r²SCAN predicts that YAgSe2 (P-421m) has an a of 6.780 Å, a cell parameter along the c axis of 4.282 Å, a D_calc of 5.984 g/cm3 and an average nearest-neighbour interatomic distance of 2.749 Å. As measured, YAgSe2 (orthorhombic, AgErSe2 type, P212121) has a density of 5.79 g/cm³ (X-ray density).
rSCAN gives TiAlB4 (P6/mmm) (1/1 superlattice) a ΔE_f of -0.53 eV per atom.
BLYP predicts that Ti3MoIr2 (Cmmm) has a ΔE_f of -0.80 eV per atom.
LDA (VWN) gives Pt2Co3 (R-3m) a magnetization M of 1.16 Bohr magnetons per atom.
r²SCAN predicts that SrIrCoB2 (I-4m2) has a ΔE_f of -0.47 eV per atom.
r2SCAN+D3(BJ)-ATM predicts that BaHfSb2O8 (C2/m) (remark: without LO-TO splitting) has a maximum zone-center phonon frequency (no LO-TO splitting) of 860 1/cm.
r2SCAN+SOC gives LaAl2Sb (P4/mmm) an electronic density of states near the Fermi level (within about 0.2 eV) of 0.458 states/eV per atom.
r²SCAN gives Rh7Pt (Fm-3m) a ΔE_f of -0.01 eV per atom.
GGA-PBEsol gives Ba2RhPd (R3m) (uniaxially strained by +0.75% along [1-100]) a cell volume per atom of 35.8 A^3/atom.
rVV10 gives ZrIBr2 (Ama2) a bulk elastic modulus of 18 GPa.
GGA-PBEsol predicts that Cd2Zn3S3Se2 (Imm2) (+3% equibiaxial strain in (010), other strain components zero) (remark: doubtful) has a ⟨ε_∞⟩ of 6.993 and a long-wavelength index of refraction (isotropic average) of 2.644.
HSE predicts that TiPt4Al3 (I4/mmm) has a ΔE_f of -1.11 eV per atom.